Task: estimate the LAK result for Ti₄GeBCP (No. 187) (2/2 SL).
Answer: density of states within about 0.4 eV of the Fermi level 0.412 states/eV per atom

Q: What does r²SCAN give for TaNi3Ga2 (P4/mmm)?
A: The density of states within about 0.4 eV of the Fermi level is 0.660 states/eV per atom.

Q: What does r²SCAN give for Au2In3 (P-3m1)?
A: The density of states within about 0.4 eV of the Fermi level is 0.344 states/eV per atom.

Q: What does r²SCAN give for SrNi₂GaSi (No. 129)?
A: The density of states within about 0.4 eV of the Fermi level is 0.653 states/eV per atom.

Task: estimate the LDA result for TaMn2B (Cmcm).
Answer: density of states within about 0.4 eV of the Fermi level 0.817 states/eV per atom

Q: What does r²SCAN give for Nb4Se3S3 (P-1) (2 + 2 superlattice) (remark: doubtful: the cells may differ in a second way, such as a distortion that only some of them made, so their differences needn't come from the stated change)?
A: The density of states within about 0.4 eV of the Fermi level is 0.429 states/eV per atom.

Q: What does PBEsol give for Nb₆InSn (No. 115) (2/2 SL) (remark: doubtful: the average over energy may be far from the value at the Fermi level itself, and can even change the other way)?
A: The density of states within about 0.4 eV of the Fermi level is 1.225 states/eV per atom.

Q: What does WC give for FeWP₂ (No. 194)?
A: The density of states within about 0.4 eV of the Fermi level is 0.702 states/eV per atom.

Q: What does HSEsol give for Ca₂Co₂SnSi (No. 99) (1/1 SL)?
A: The density of states within about 0.4 eV of the Fermi level is 0.341 states/eV per atom.

Task: estimate the MS2 result for NaPoSeS (No. 13) (2/2 SL) (remark: doubtful).
Answer: density of states within about 0.4 eV of the Fermi level 0.229 states/eV per atom

Task: estimate the rev-vdW-DF2 result for VWC₂ (No. 44).
Answer: density of states within about 0.4 eV of the Fermi level 0.671 states/eV per atom

Task: estimate the HSE06 result for Mg₂RuCu (No. 123).
Answer: density of states within about 0.4 eV of the Fermi level 0.330 states/eV per atom

Task: estimate the r²SCAN result for Au₂MnRhS₄ (No. 3) (1/1 SL).
Answer: density of states within about 0.4 eV of the Fermi level 0.380 states/eV per atom, spin polarisation near the Fermi level 8.61 % and largest spin moment on one atom 3.404 μB

Task: estimate the r²SCAN result for Ti₂Cu₅Ni₅ (No. 51) (2/2 SL).
Answer: density of states within about 0.4 eV of the Fermi level 0.553 states/eV per atom

Task: estimate the HSE06 result for PdCuTe2Se2 (P2) (2 + 2 superlattice).
Answer: density of states within about 0.4 eV of the Fermi level 0.348 states/eV per atom

Q: What does r2SCAN+D3(BJ) give for ZrTaSeTe₃ (No. 156)?
A: The density of states within about 0.4 eV of the Fermi level is 0.415 states/eV per atom.

Q: What does MS2 give for PtAuAg₂ (No. 166) (1/1 SL)?
A: The density of states within about 0.4 eV of the Fermi level is 0.327 states/eV per atom.

Q: What does r²SCAN give for Y₆Ga₂CN (No. 123) (2/2 SL)?
A: The density of states within about 0.4 eV of the Fermi level is 0.296 states/eV per atom.

Q: What does LDA give for TaFe₄Zn (No. 216)?
A: The density of states within about 0.4 eV of the Fermi level is 0.932 states/eV per atom, the spin polarisation near the Fermi level is -14.67 %, the shear modulus (Hill average) is 105.7 GPa, the Young's modulus (Hill average) is 276.4 GPa, the elastic constant C11 is 367.4 GPa and the elastic constant C12 is 176.6 GPa.

Task: estimate the MS-B86bl result for Ti₃Te (No. 63).
Answer: density of states within about 0.4 eV of the Fermi level 0.921 states/eV per atom

Task: estimate the PBEsol result for Ti₂MgZnGa₂ (No. 187) (1/1 SL).
Answer: density of states within about 0.4 eV of the Fermi level 0.566 states/eV per atom, shear modulus (Hill average) 72.48 GPa, Young's modulus (Hill average) 176.7 GPa, highest zone-centre vibration of the computed cell 379.6 cm⁻¹, Poisson's ratio (Hill average) 0.219 and longitudinal speed of sound in a polycrystal 5.937 km/s

Q: What does r2SCAN+SOC give for LaCuHg2 (Cmcm)?
A: The density of states within about 0.4 eV of the Fermi level is 0.607 states/eV per atom.

Q: What does BEEF-vdW give for PdPt₂NiSiGe (No. 156) (3/3 SL)?
A: The density of states within about 0.4 eV of the Fermi level is 0.327 states/eV per atom.

Q: What does vdW-DF2 give for TaCuNiPd (No. 11) (1/1 SL)?
A: The density of states within about 0.4 eV of the Fermi level is 0.574 states/eV per atom.

Task: estimate the v2-sregTM result for Co2Cu3Pd3 (Pmmm) (1 + 1 superlattice) (remark: doubtful: the run may have ended in a false, metastable or unconverged electronic or spin state).
Answer: density of states within about 0.4 eV of the Fermi level 0.733 states/eV per atom, spin polarisation near the Fermi level -56.23 % and largest spin moment on one atom 2.177 μB

Q: What does r2SCAN+D3(BJ)-ATM give for TiNb₂Cd (No. 131)?
A: The density of states within about 0.4 eV of the Fermi level is 1.171 states/eV per atom.

Task: estimate the MVS result for HfTaW₂Si₂ (No. 42).
Answer: density of states within about 0.4 eV of the Fermi level 0.581 states/eV per atom

Q: What does vdW-DF2 give for ZrTiTe₄ (No. 12)?
A: The density of states within about 0.4 eV of the Fermi level is 0.471 states/eV per atom.

Q: What does LDA give for Cr₂C (No. 140)?
A: The density of states within about 0.4 eV of the Fermi level is 0.897 states/eV per atom.

Q: What does MS-B86bl give for Nb₂C (No. 164)?
A: The density of states within about 0.4 eV of the Fermi level is 0.474 states/eV per atom.

Task: estimate the rSCAN result for VCrW6 (Pmmm) (1 + 1 superlattice).
Answer: density of states within about 0.4 eV of the Fermi level 0.450 states/eV per atom

Q: What does r²SCAN give for Ni₂N (No. 58)?
A: The density of states within about 0.4 eV of the Fermi level is 0.890 states/eV per atom.